{"compound": "C16H8Cl3Cu2N4S4Se4", "space_group": "P-1", "method": "r²SCAN+rVV10", "Im ε_inter at ħω = 3 eV": 1.4, "Im ε_inter at ħω = 5 eV": 3.6}